Pb$_2$BiIrO$_8$ (lead bismuth iridium oxide) (No. 65) by HSE06 → calculated E$_{gap}$ 0.00 eV